| compound | space group | theory | result |
|---|---|---|---|
| cesium sodium mercury fluoride (Cs2NaHgF6) | Fm-3m | DFT-r2SCAN | magnitude of ms(Hg) with SOC 0.29 μB; net spin moment with SOC 0.97 μB per formula unit |
| vanadium chromium iridium nitride (V2CrIrN) | P4/mmm | DFT-r2SCAN | magnitude of ms(Cr) with SOC 1.79 μB; net spin moment with SOC 0.21 μB per formula unit |
| lead zinc nickel oxide (PbZnNiO4) | Imma | r2SCAN+U | magnitude of ms(Ni) with SOC 1.70 μB |
| silver manganese tin telluride (Ag2MnSnTe4) | I-42m | r2SCAN+rVV10 | magnitude of ms(Mn) with SOC 4.35 μB |